| formula | space group | case | theory | remark | result |
|---|---|---|---|---|---|
| the gas-phase addition MoOCl3 + HI → Mo(OH)Cl3I | - | - | PW6B95-D3(BJ)//ωB97X-D3(BJ) | not checked against measurements | enthalpy barrier at 298 K with respect to the free reactants on the doublet potential energy surface 44.2 kJ mol⁻¹ |
| fluorinated wurtzite ZnO(10-10) slab, 11.9 F per nm² | - | Mo atom (bonded to 6 F, and to O of the surface) of intact adsorbed MoF6, θ = 0.75 nm⁻² | HSE06 ΔSCF on r2SCAN+rVV10 geometries | its lab check passed, but had no case like this; the surface is metastable, as it has a lower form; partly dissociated, with a bond stretched by over 18%; its calibration, in a metal, may not carry over; at best metastable, as a reacted form is lower; a bond of the surface opens; less sure, as electrons probably drifted into a level that the hole pulls down; functionals disagree widely; less sure for a transition metal in a compound | Mo 3d5/2 BE (vs. E_vac of the adsorbate-free surface, one-point calibration to experiment) 242.30 eV |
| Al(N(CH3)2)2(iPr-amd) adsorbed on Al/Cu-terminated θ-CuAl2(101) | - | iPr-amd: N,N'-diisopropylacetamidinate | rev-vdW-DF2 | - | shortest interfacial Al–Cu bond, adsorbate Al to surface Cu 2.73 Å; nearest-neighbour distance from adsorbate Al to surface Al 2.97 Å; shortest interfacial N–Al bond, adsorbate N to surface Al 1.99 Å; Al–C bond distance in the adsorbate 2.42 Å; longest intra-adsorbate C-C bond length 1.54 Å; length of the longest Al-N bond within the adsorbed species 2.06 Å |
| amorphous In-Zn oxide (In:Zn = 5:1) | - | In atom (bonded to 5 O; 3.96 Å from the defect) at an O vacancy (charge +2; the missing O was bonded to 3 In; nearest metals In at 2.3 Å, In at 2.5 Å, In at 3.0 Å, In at 3.6 Å and In at 3.7 Å) | LAK on r2SCAN geometries | such values missed their lab check, which had only other elements; a learned potential made the glass; includes a lasting rearrangement of the glass | ¹¹⁵In C_Q 166 MHz |
| 4-atom Mg cluster supported on H-covered Ru(0001) (one full layer of H, all in fcc hollows) | - | unreacted with the surface | RPBE | the same calculation in r2SCAN+rVV10 missed its lab check | ΔE(upright or heaped − flat-lying) 0.72 eV |
| low-cristobalite SiO2(101) (single-silanol coverage: 4.9 nm⁻²) | - | band of the O-H stretch of OH bonded to Hf (the 3rd highest in wavenumber of 3 such; one mode per cell) at the reacting site before the step Hf-O-H* + AlMe3 → Hf-O-AlMe2* + CH4 (earlier: HfCl4 binds at O-H and loses Cl as HCl, then H2O replaces the grafted group's Cl with OH, releasing HCl (three times)), cell covering 1.6 square nanometres | rev-vdW-DF2 | not checked against measurements | integrated IR absorption intensity per cell, polarised along the surface normal 18 km/mol |
| Aurivillius-phase strontium bismuth tantalate | Cmc21 | C(Bi) | r2SCAN with HSE06 band edges | a charge may not be stable; the host's gap is unsure; this method missed its lab check | (−/+) defect level above the top of the valence band 3.76 eV; (−/+) defect level below the bottom of the conduction band 0.01 eV |
| α-PbO2-type TiO2 with 4 Sb for Ti and 1 Ti vacancy in 16 formula units | - | stress-free, lowest-energy arrangement identified | r2SCAN+rVV10 | this method missed its lab check; the rutile cell can't hold a distortion that may lower it; these methods wrongly put other TiO2 phases below rutile; the α-PbO2-type cell's phonons weren't tested | energy with the rutile phase taken as zero 17.3 meV per formula unit |
| MgO | Fm-3m | B on Mg's site next to Li on Mg's site, charge 0, Cs symmetry, local vibrational mode: the highest of 4 | RPBE at r2SCAN's lattice | its lab check passed, but had no case like this | harm. freq. 1183 1/cm |
| substitutional carbon (C_O) with additional fluorine near the a-HfO2/a-InGaZnO4 heterointerface | - | z = 0.9 Å into amorphous InGaZnO4, with z = 0 at interface 1 | HISS | one site in one model; includes a wider rearrangement of the stack; not checked against measurements | binding energy Eb referenced to an isolated F atom, positive for a bound state, with the defect charge unchanged at +2 2.94 eV; binding energy Eb referenced to an isolated F atom, positive for a bound state, with the defect charge unchanged at +1 4.56 eV; binding energy Eb referenced to an isolated F atom, positive for a bound state, with the defect charge unchanged at 0 2.56 eV |
| gaseous Mg(NMe2)2 | - | name: bis(dimethylamido)magnesium | binary-encounter-Bethe (BEB) theory on G0W0 levels//ωB97X-D3(BJ) | this method missed its lab check | total electron ionization (EI) cross-section maximum 20.9 Å² |
| gaseous BMe(NH2) | - | name: amido(methyl)boron | binary-encounter-Bethe (BEB) theory on G0W0 levels//ωB97X-D3(BJ) | this method missed its lab check | total electron ionization (EI) cross-section maximum 8.20 Å² |